Computed values

- Ba2CaH6 (Pnma): r²SCAN+rVV10 B_0 36 GPa
- high-pressure delta-vanadium pentoxide: r²SCAN+U+rVV10 formation energy -2.25 eV per atom; vs expt.: V2O5 (orthorhombic, Pmmn): formation enthalpy = -1551 kJ/mol (298 K)